First-principles data

Crystal  Symmetry  System  Method  Remark  Result
Lu4NiGa12  Im-3m  r2SCAN structure  DFT-HSE06  -  ⟨v_F⟩ 7.80 ×10⁵ m/s
pristine Mo(110)  -  ordered monolayer of the sulfonic acid C18H38O3S (R-SO3H → RSO3* + ½ H2, R = octadecyl), areal density 4.09 nm⁻², 2-molecule supercell  optB88-vdW on rev-vdW-DF2 geometries  this kind of calculation missed its lab check; such changes were mostly too negative; noisy by about 0.05 eV  ΔWF upon coating -2.89 eV
beta-silicon nitride  P63/m  Si-site Mn (MnSi), charge +1, spin 1, about Cs symmetry, nucleus: Mn with 4 N at 1.74 to 1.78 Å, part of the defect and with the most spin  r2SCAN on HSE06 geometries  not checked against measurements  C_Q(⁵⁵Mn) -22.7 MHz
MoO on Si-terminated tetragonal MoSi2(112) at an initial Si adatom coverage of 16.9 × 10¹⁴ cm⁻²  -  periodic surface cell of 1.24 square nanometres  rev-vdW-DF2  this method missed its lab check on clean surfaces; the surface itself rearranges; the layer rearranges into a lower form than its reference; the layer has a lower arrangement that the search missed  formation energy relative to Mo(s), H2O(g) and H2(g) -0.32 eV; ΔΔE_ads vs. clean surface (positive = weaker binding) 0.31 eV
θ-TaN  P-6m2  Y on Ta's site  RPBE  not checked against measurements  Ω_rel 6.4 Å³; local magnetic moment on the solute atom 0.0 μ_B; change in total magnetic moment due to the defect 0.0 μ_B; slope of the defect formation energy versus biaxial strain in the (001) plane (tensile positive) -241 meV/%; formation energy change per unit tensile strain under [100] uniaxial stress -85 meV/%
two-atom system of uncharged O and K in free space  -  lowest electronic state located, positive if the negative end points away from K  scalar-relativistic r2SCAN  -  dipole moment μ at an interatomic distance of 0.8 Å -0.09 D; dipole moment μ at an interatomic distance of 0.9 Å 0.39 D; dipole moment μ at an interatomic distance of 1 Å 0.85 D; dipole moment μ at an interatomic distance of 1.1 Å 1.05 D; dipole moment μ at an interatomic distance of 1.2 Å 1.39 D; dipole moment μ at an interatomic distance of 1.3 Å 2.22 D
Gd- and Ta-codoped o-ZrO2 (Pca2₁), Gd at 3.12% and Ta at 3.12% of the cation sublattice  -  zero stress, single Zr30GdTaO64 SQS cell, homogeneous polarization switching with polar and spacer layers interchanged  DFT-r2SCAN  the same calculation in r2SCAN+rVV10 missed its lab check; another path to the same state is lower; real films switch at far lower fields  E_c (intrinsic, max. path slope, forward) 12.1 MV/cm; backward-switching intrinsic E_c, from the steepest gradient of the energy–polarization path 11.8 MV/cm
silicon (Si)  -  substitutional Pb impurity (PbSi), charge state 0, defect concentration 1×10²⁰ cm⁻³, T = 300 K, within the RTA  HSE06 (partly with r2SCAN force constants) + T-matrix and Boltzmann transport  the same calculation in r2SCAN missed its lab check  phonon frequency at 50% thermal conductivity accumulation 3.8 THz; phonon mean-free-path threshold below which 50% of heat conduction occurs 84 nm
added Ir atom in a-SiO2  -  mean over the most stable site of each cell  PBEsol on r2SCAN geometries  not checked against measurements; a learned potential made the glass; inside a band  (3+/2+) charge transition level above the VBM -0.64 eV
wurtzite GaN with Be on 8.33% of the cation sites and O on 8.33% of the anion sites  -  stress-free, one quasi-random Ga44Be4N44O4 cell  r2SCAN+rVV10  -  ECN(O) 3.7; mean bond length of oxygen atoms 1.958 Å
single Cu adatom at an W-substituted close-packed step of Cu(100), with every second edge atom replaced by W  -  -  transition-state theory on RPBE with PBEsol's prefactor  the same calculation in r2SCAN+rVV10 missed its lab check on barriers; the added element's arrangement is assumed; the prefactor is assumed, and may be tenfold off  exchange rate per path for step descent at 25 °C 1.1e+09 s⁻¹; exchange rate per path for step descent at 100 °C 5.7e+09 s⁻¹; exchange rate per path for step descent at 250 °C 3.6e+10 s⁻¹; exchange rate per path for step descent at 400 °C 1e+11 s⁻¹
gas-phase DEA channel SiF2(NCO) + e⁻ → SiF2⁻ + NCO  -  -  r2SCAN-D4//ωB97X-D3(BJ)  not checked against measurements  thermochemical onset at 0 K 2.74 eV
the aqueous equilibrium [Fe(C2H5NO2)(OH)(H2O)4]²⁺ ⇌ [Fe(C2H4NO2)(OH)(H2O)3]⁺ + H2O + H⁺  -  ligand, in any protonation state: glycinate  ωB97M-V/SMD//B3LYP-D4 with no outer waters and a literature proton hydration energy  this method missed its lab check; the method's mean absolute error on like measurements is 4.1 log units  negative base-10 logarithm of the acid dissociation constant at 25 °C -1.8; ΔG°_rxn(25 °C) -10.3 kJ mol⁻¹
dissociation of cyclo[CH2CH2CHCHCH]* into CpH* and H* on the Ir(111) surface  -  -  RPBE//rev-vdW-DF2  not checked against measurements  ΔE of reaction with adsorbates at infinite separation -0.32 eV
gas-phase dissociation Hf(NMe2)2(OiPr)⁻ → Hf(NMe2)(OiPr) + NMe2⁻  -  -  ωB97M-V//ωB97X-D3(BJ)  not checked against measurements  dissociation energy D_0 3.36 eV
amorphous InGaZnO4  -  In atom (bonded to 6 O at 2.12 to 2.59 Å), defect-free, quenched sample 7  HSE06 on r2SCAN geometries  such values missed their lab check, which had only other elements; a learned potential made the glass  quadrupole coupling constant C_Q of ¹¹⁵In -199 MHz
amorphous indium gallium zinc oxide with an atomic ratio of In:Ga:Zn = 1:2:1  -  Ga atom (bonded to 4 O; 2.83 Å from the defect) at interstitial H (charge -1; as a hydroxyl; nearest metals Ga at 2.5 Å, Ga at 2.6 Å, Zn at 2.6 Å, In at 2.8 Å and Ga at 2.8 Å)  HSE06 on r2SCAN geometries  such values missed their lab check; a learned potential made the glass; it may ionize in a larger cell; metals trap two of the electrons, and in HSE06 such forms are almost never as stable as charge +1  quadrupole interaction constant C_Q of the ⁷¹Ga nucleus 23.3 MHz
ceria (cerium dioxide)  Fm-3m  Ce-site Mo (MoCe), using elemental reference phases for the atomic chemical potentials  DFT-HSE06  a hybrid suits this metal reservoir poorly; not checked against measurements  defect formation energy at mid-gap 4.31 eV; most stable charge state with the Fermi level at midgap 2 e; defect formation energy at the valence band maximum (q = +2) 0.68 eV; defect formation energy at the valence band maximum (q = +1) 3.73 eV; defect formation energy at the valence band maximum (q = 0) 7.15 eV
a parallel bilayer of WS2 on MoS2 in AbA BcB stacking  -  sites lettered from the bottom, anions in capitals, strained to a common lattice, doped by two symmetric gates, carriers at 300 K, atoms held fixed, steps are vacuum above minus below, each extrapolated to the plane midway between the outermost atoms  DFT (LDA)  the same calculation in r2SCAN+rVV10 missed its lab check  ΔV at n_h = 3×10¹³ cm⁻² -2.2 mV; ΔV at n_h = 1×10¹³ cm⁻² -26.3 mV; ΔV at n_h = 0.3×10¹³ cm⁻² -35.7 mV; potential step at charge neutrality -39.9 mV; potential step ΔV at 0.3×10¹³ cm⁻² electron doping -24.9 mV; potential step ΔV at 1×10¹³ cm⁻² electron doping 6.7 mV
aqueous Ga(OH)2(H2O)-NH2 + OH⁻ reaction (Ga–N cleavage, GaN cluster model)  -  hydrolysis reaction, 3 additional explicit waters, etchant concentration 1 mol/L  ωB97M-V/C-PCM//B3LYP-D4  this method missed its lab check; the metal has fewer neighbors than in many solids, so may react far more easily than its film; the metal may hold too few waters; ωB97M-V's barriers on metals are below measured ones  Δ‡G at 25 °C (greatest increase from the reactants or any preceding local minimum) 0.0 kJ mol⁻¹; decadic logarithm of the Eyring–Polanyi rate per bond in s⁻¹ at 25 °C with etchant at 1 mol dm⁻³ 12.8
adlayer of atomic Ti on Al-terminated γ-TiAl(110)  -  periodic surface cell of 1.37 square nanometres  r2SCAN+rVV10//rev-vdW-DF2  not checked against measurements; lies above a mixture of thinner and denser layers in rev-vdW-DF2; the energy of spin polarization is rev-vdW-DF2's; the slab's lower magnetic state isn't used  ΔE_f per adsorbate at 4.4 nm^-2 vs. Ti(s), mean 0.36 eV; ΔE_f per adsorbate at 11.7 nm^-2 vs. Ti(s), mean 0.21 eV; ΔE_f per adsorbate at 13.1 nm^-2 vs. Ti(s), mean 0.18 eV
stack of amorphous Ta2O5 between TiN(001) electrodes with 5.2 extra O atoms/nm²  -  -  DFT-HSE06  one small model of the interface  excess Bader electrons on the electrode per unit interface area -5.61 per nm²
ordered In0.75Al0.25As  P-43m  Al-site Na (NaAl), ordered structure, atoms exchanged with the bulk elements  DFT-HSE06  not converged with the cell's size; not checked against measurements  defect formation energy at the valence band maximum (q = -1) 3.22 eV
two-atom system of uncharged Cl and Nb in free space  -  lowest electronic state found, head-on collision, vs. center-of-mass energy  scalar-relativistic PBE0  not checked against measurements  minimum approach distance at an energy of 1 eV 1.720 Å; minimum approach distance at an energy of 3 eV 1.657 Å; minimum approach distance at an energy of 10 eV 1.511 Å; minimum approach distance at an energy of 30 eV 1.306 Å; minimum approach distance at an energy of 100 eV 1.038 Å; minimum approach distance at an energy of 300 eV 0.794 Å
bare Ru(0001) surface  -  band of the in-plane vibration of H bonded to three Ru (the higher in wavenumber of 2 such; one mode per cell) at the reacting site after the step H2O → OH* + H* (H2O dissociates at a bond to H), slab model with a cell area of 1.0 nm²  r2SCAN+rVV10  not checked against measurements; the product may have lower forms  surface-normal component of the infrared intensity per cell 0.0 km/mol
Ag_Pt in free-standing monolayer 1T-PtS2  -  -  rev-vdW-DF2  a lower bound, as the guest's own compounds aren't counted; not checked against measurements  E_form of the neutral defect, Pt-rich, Ag reference: fcc bulk 2.57 eV; E_form of the neutral defect, S-rich, Ag reference: fcc bulk 1.58 eV
Co(CH2CHCH2)(CO)3/SiH3N(CH3)2 thermal ALD of CoSi (Co(CH2CHCH2)(CO)3 dosed first) on Co/Si-terminated CoSi(100)  -  doses: 10 Pa for 2 s then 100 Pa for 10 s, with 5 s purges  a mean-field microkinetic model on rev-vdW-DF2 (worse than guessing on published processes)  this model missed its lab check; growth from the precursor alone may be false; the model has no sink for the precursor's carbon, so any that stays limits growth; no growth of CoSi, with solid C favoured; that may be false, as this functional puts deposition too far uphill  net Co gain per ALD cycle at a substrate temperature of 100 °C 0.00 atoms/nm²; net Si gain per ALD cycle at a substrate temperature of 100 °C 0.00 atoms/nm²
beta-gallium(III) oxide  -  Ga-site Li (LiGa), Ga site in a shell of 4 O, mean radius 1.84 Å, charge states +1 and 0 with net moments of 3 μB and 2 μB respectively, the 0 state being metastable  DD-r2SCAN  the spin is unsure; the host also self-traps holes; from an extrapolated curve; such barriers missed their lab check, and real ones can be far lower  height of the crossing point above the initial-state minimum in the configuration coordinate diagram, hole capture at q = 0 0.07 eV
pristine TiN(100) against an amorphous SiO2 surface carrying 4.1 OH groups per nm²  -  initial uptake of RuO4 after the inhibitor thiophene (100 Pa; a layer with a one-molecule gap in each cell wherever it stays), precursor partial pressure 10 Pa  transition-state theory on r2SCAN+rVV10 (no better than guessing on published processes)  this method missed its lab check on sticking probabilities; first steps on ideal surfaces, not a film's selectivity; one patch of a glass that a learned potential made; the limits are for a further step that takes 1 s or no time; the slab has a lower form; this approach missed its lab check on selectivity  lower bound on log10 of the TiN(100):SiO2 uptake-rate ratio at 150 °C 11.3; lower bound on log10 of the TiN(100):SiO2 uptake-rate ratio at 250 °C 10.0; lower bound on log10 of the TiN(100):SiO2 uptake-rate ratio at 350 °C 9.1; log10 of the TiN(100)/SiO2 uptake rate ratio, upper limit, at 150 °C 23.4; log10 of the TiN(100)/SiO2 uptake rate ratio, upper limit, at 250 °C 22.0; log10 of the TiN(100)/SiO2 uptake rate ratio, upper limit, at 350 °C 21.1
near-interfacial H_i defect in a heterostructure of HfO2/SiO2 on Si0.75Ge0.25(001) epitaxially strained to Si  -  defect 0.4 Å deep in Si0.75Ge0.25 from interface 4, bottom (001) face adjoining SiO2, attached to 2 Si when its charge is +1 and 1 Si when it is -1  TASK  one site in one model; the same calculation in HSE06 missed its lab check  trap energy E_T − E_V for the +1/-1 transition, with respect to the Si0.75Ge0.25 valence band 0.23 eV
gaseous AsOCl⁺  -  doublet, cation of: chlorooxoarsenic  ωB97X-D3(BJ)  -  E_ZPE 0.089 eV
α-quartz silicon dioxide  -  complex formed by Si-site B and Si-site Mg (BSi–MgSi), charge 0, C1 symmetry, local vibrational mode: the 3rd highest of 4, in a phonon gap  DFT-r2SCAN  its lab check passed, but had no case like this; may lie within the host's longitudinal optical band  Δω_harm (¹¹B→¹⁰B at defect B) 6.4 cm⁻¹